Simulation summary

r2SCAN gives FeSi-type RuSi (space group P213) (temperature: 600, doping: 21) a calculated band gap with spin-orbit coupling, negative for an overlap of 0.22 eV.
r2SCAN predicts that rutile tin(IV) oxide (temperature: 600, doping: 21) has a calculated band gap with spin-orbit coupling, negative for an overlap of 1.79 eV.